HSE predicts that a Si dangling bond (backed by three Si, a centre of the Pb family) near the interface of Si(001)/Si4O5N2 interface (0.9 Å into the Si from interface 1, total charge +1, reaction: Si-H → bare Si + H on a nearby anion) (remark: one path at one site in one model; this method missed its lab check) has an E_FS relative to neutral passivated site + hole at Si VBM of 1.25 eV.